Calculated properties

amorphous oxide with a metal composition of In:Ga:Zn = 3:1:1, Zn atom (neighbours O at 1.89, 1.96 and 2.05 Å; H at 1.61 Å; nearest metal In at 2.93 Å; 1.61 Å from the defect) at interstitial H (charge -1; as H on metal; nearest metals Zn at 1.6 Å, In at 1.9 Å, In at 3.0 Å, In at 3.4 Å and In at 3.5 Å)
functional: DFT (r2SCAN)
remark: such values missed their lab check; a learned potential made the glass; usually not the lowest form at this charge
nuclear quadrupole coupling constant C_Q of ⁶⁷Zn: -23.7 MHz
η (EFG): 0.66

perovskite (SrTiO3)_8 containing 1 substitutional Pb at Sr positions, stress-free, space group R3, pseudocubic axes a ≤ b ≤ c
functional: PBEsol on r²SCAN+rVV10 geometries
remark: not checked against measurements
mean Born effective charge Z*aa of Ti: 6.93 e
average Born effective charge of Ti along the b axis: 6.93 e
avg. Ti Born effective charge (BEC, cc component): 6.93 e
mean Born effective charge Z*aa of O: -3.21 e
average Born effective charge of O along the b axis: -3.21 e
avg. O Born effective charge (BEC, cc component): -3.21 e

amorphous indium zinc oxide with an atomic In:Zn ratio of 1:5, O atom (bonded to 4 Zn; 3.08 Å from the defect) at interstitial H (charge +1; as a hydroxyl; nearest metals Zn at 2.2 Å, Zn at 2.3 Å, Zn at 2.5 Å, Zn at 2.8 Å and Zn at 2.9 Å)
functional: LAK on r²SCAN geometries
remark: such values missed their lab check; a learned potential made the glass
¹⁷O C_Q: 1.25 MHz

bare monoclinic HfO2(-111), band of the antisymmetric N-C stretch of CH3 bonded to N (mixed with the rock of CH3 bonded to N; the higher in wavenumber of 2 such; one mode per cell) at the reacting site after the step SiMe2(NMe2)2 → SiMe2(NMe2)* + NMe2*, 1.3 nm² cell
functional: rev-vdW-DF2
remark: the product may have lower forms
avg. bond length (stretching bonds): 1.453 Å

gaseous Sr(OH)2, name: dihydroxostrontium
functional: binary-encounter-Bethe (BEB) theory on G0W0 levels//ωB97X-D3(BJ)
remark: not checked against measurements
Maxwellian electron-impact ionization rate coefficient at Te = 2 eV: 4.5e-16 m³/s
Maxwellian electron-impact ionization rate coefficient at Te = 3 eV: 3e-15 m³/s
Maxwellian electron-impact ionization rate coefficient at Te = 5 eV: 1.6e-14 m³/s
Maxwellian electron-impact ionization rate coefficient at Te = 10 eV: 7e-14 m³/s

hydroxylated monoclinic ZrO2(-111), with 4.5 bridging OH per nm², surface O atom (bonded to 3 Zr, and to Si of the adsorbate; 1.0 Å below the adsorbate-free surface's top heavy atom) beside intact adsorbed SiH2Cl2, coverage 0.75 per nm²
functional: r²SCAN+rVV10
remark: at best metastable, as a reacted form is lower; a bond of the surface opens
minimum O–Zr bond length: 2.23 Å
largest bond length d(O–Zr): 2.31 Å
O–Si bond length to the adsorbate: 1.80 Å

wurtzite AlN (P63mc), Hf on Al's site next to Si on Al's site, charge -1, spin 1/2, about Cs symmetry, nucleus: N with 1 Si at 1.87 Å and 3 Al at 1.90 to 1.92 Å, 3.95 Å from the atom with the most spin, mean of 2 alike
functional: hybrid DFT (HSE06)
Np↑ − Np↓ in the atom's PAW sphere: 0.012 electrons

H_i near the o-HfO2(100)/a-SiO2 interface, 3.5 Å into the orthorhombic HfO2 from interface 1, bonded to 1 O at charge +1, bonded to 3 Hf at charge -1
functional: DFT (r2SCAN)
remark: one site in one model; the same calculation in HSE06 missed its lab check
ε(+1/-1) − E_VBM (orthorhombic HfO2): 3.13 eV